- monoclinic HfZn2Al5 (C2/m): DFT-r2SCAN reflectance (450 nm) 66 %, reflectance (550 nm) 66 %, reflectance (633 nm) 64 %, reflectance (650 nm) 64 %
- orthorhombic Y2Ni4Sn3 (Cmce): DFT-r2SCAN reflectance (450 nm) 45 %, reflectance (550 nm) 46 %, reflectance (633 nm) 49 %, reflectance (650 nm) 50 %
- tetragonal ScMgIrPt (P4mm): DFT-r2SCAN reflectance (450 nm) 48 %, reflectance (550 nm) 62 %, reflectance (633 nm) 68 %, reflectance (650 nm) 69 %
- rhombohedral Mg4RhPt2Au (R-3m): DFT-r2SCAN reflectance (450 nm) 63 %, reflectance (550 nm) 61 %, reflectance (633 nm) 64 %, reflectance (650 nm) 65 %
- Fe4RhPd4 (I4/mmm): DFT-r2SCAN reflectance (450 nm) 65 %, reflectance (550 nm) 65 %, reflectance (633 nm) 65 %, reflectance (650 nm) 64 %
- NiTeSe (P3m1): r2SCAN+rVV10 reflectance (450 nm) 59 %, reflectance (550 nm) 69 %, reflectance (633 nm) 67 %, reflectance (650 nm) 67 %
- Sr2Ru2Ge2N (C2/m): DFT-r2SCAN reflectance (450 nm) 44 %, reflectance (550 nm) 46 %, reflectance (633 nm) 46 %, reflectance (650 nm) 45 %
- monoclinic Sr2Pt2Ga3Sn (Cm): DFT-r2SCAN reflectance (450 nm) 43 %, reflectance (550 nm) 49 %, reflectance (633 nm) 56 %, reflectance (650 nm) 57 %
- monoclinic La3Co2Ga3 (C2/m): DFT-r2SCAN reflectance (450 nm) 56 %, reflectance (550 nm) 52 %, reflectance (633 nm) 54 %, reflectance (650 nm) 55 %
- orthorhombic BaSrCuGeSi2 (Fmmm): DFT-r2SCAN reflectance (450 nm) 41 %, reflectance (550 nm) 42 %, reflectance (633 nm) 39 %, reflectance (650 nm) 39 %
- tetragonal NiPdGa (P4/nmm): DFT-r2SCAN reflectance (450 nm) 48 %, reflectance (550 nm) 49 %, reflectance (633 nm) 55 %, reflectance (650 nm) 56 %
- tetragonal TaMo2B2 (P4/mbm): DFT-r2SCAN reflectance (450 nm) 52 %, reflectance (550 nm) 52 %, reflectance (633 nm) 51 %, reflectance (650 nm) 53 %
- tetragonal Fe2PtCu (P4/mmm): DFT-r2SCAN reflectance (450 nm) 54 %, reflectance (550 nm) 62 %, reflectance (633 nm) 64 %, reflectance (650 nm) 64 %
- monoclinic Y4SnSb2Se (P2/m): r2SCAN+rVV10 reflectance (450 nm) 36 %, reflectance (550 nm) 37 %, reflectance (633 nm) 37 %, reflectance (650 nm) 37 %
- LiLa2Ni4Si3 (P-4m2): DFT-r2SCAN reflectance (450 nm) 44 %, reflectance (550 nm) 47 %, reflectance (633 nm) 55 %, reflectance (650 nm) 54 %
- orthorhombic Ca3Cu6Sn5 (Immm): DFT-r2SCAN reflectance (450 nm) 53 %, reflectance (550 nm) 55 %, reflectance (633 nm) 56 %, reflectance (650 nm) 57 %
- H-phase Ti2AlN: DFT-r2SCAN reflectance (450 nm) 53 %, reflectance (550 nm) 48 %, reflectance (633 nm) 43 %, reflectance (650 nm) 43 %
- orthorhombic La3Si4 (Immm): DFT-r2SCAN reflectance (450 nm) 37 %, reflectance (550 nm) 48 %, reflectance (633 nm) 49 %, reflectance (650 nm) 49 %
- trigonal YMg2Rh3 (P-3m1): DFT-r2SCAN reflectance (450 nm) 51 %, reflectance (550 nm) 57 %, reflectance (633 nm) 56 %, reflectance (650 nm) 56 %
- orthorhombic BaAg2GaAl (Imm2): DFT-r2SCAN reflectance (450 nm) 58 %, reflectance (550 nm) 61 %, reflectance (633 nm) 64 %, reflectance (650 nm) 65 %
- BaPd2Sn2 (C2/m): DFT-r2SCAN reflectance (450 nm) 38 %, reflectance (550 nm) 55 %, reflectance (633 nm) 59 %, reflectance (650 nm) 58 %
- tetragonal ScZrTa2C4 (I4/mmm): DFT-r2SCAN reflectance (450 nm) 40 %, reflectance (550 nm) 40 %, reflectance (633 nm) 39 %, reflectance (650 nm) 39 %
- Zr4C3P (P63/mmc): DFT-r2SCAN reflectance (450 nm) 44 %, reflectance (550 nm) 43 %, reflectance (633 nm) 40 %, reflectance (650 nm) 40 %
- tetragonal Ba2Pt4InSb3 (P-4m2): DFT-r2SCAN reflectance (450 nm) 37 %, reflectance (550 nm) 54 %, reflectance (633 nm) 56 %, reflectance (650 nm) 55 %